We ran PBEsol on HSE06 geometries on technetium replacing silicon in low quartz (silica) (charge +2, spin 1/2, about C2 symmetry, nucleus: Si with 4 O at 1.58 to 1.73 Å, 3.26 Å from the atom with the most spin, mean of 2 alike) and found that its spin density integrated over the atom's Voronoi cell is 0.005 electrons. When a fluorine–zinc defect pair (F$_{\mathrm{i}}$–Zn$_{\mathrm{Si}}$) in silicon (Si) (charge 0, spin 1/2, about Cs symmetry, nucleus: Si with 1 Zn at 2.32 Å and 3 Si at 2.32 to 2.35 Å, 4.12 Å from the atom with the most spin, mean of 2 alike) is calculated with PBEsol on HSE06 geometries, the spin density integrated over the atom's Voronoi cell is 0.037 electrons.